First-principles data

otherwise H-covered 4H-SiC(0001), reaction SiCl2(g) + CH3* → CH2(SiHCl2)* (insertion in a surface bond) at a surface Si atom, a neighbouring Si bears H, 0.98 nm² cell; ωB97M-V//r2SCAN+rVV10 (remark: not checked against measurements); transition-state energy relative to the adsorbed state: 2.33 eV; TS energy vs. separated reactants: 1.97 eV; reverse barrier: 3.46 eV; overall activation energy, largest rise from any state to a later one: 2.33 eV
Au (space group Fm3̄m, no. 225), bound vacancy–hydrogen pair, H next to 3 Au; DFT (r2SCAN); ħω_min of the three H normal modes (frozen host): 99 meV; H LVM energy (middle of 3 modes, fixed host): 101 meV; ħω_max of the three H modes (fixed host): 101 meV
an isolated pair of neutral Zr and Sb atoms, lowest electronic state found, head-on collision, by centre-of-mass energy; scalar-relativistic LDA (remark: not checked against measurements); r_min(E = 1 eV): 1.958 Å; r_min(E = 3 eV): 1.894 Å; r_min(E = 10 eV): 1.741 Å; r_min(E = 30 eV): 1.510 Å; r_min(E = 100 eV): 1.217 Å; r_min(E = 300 eV): 0.947 Å
atomic Cl adsorbed on bare In0.5Ga0.5As(110), coverage 0.69 per nm²; r2SCAN+rVV10 (remark: the alloy is an ordered stand-in); shortest Cl(adsorbate)-In(surface) bond length: 2.38 Å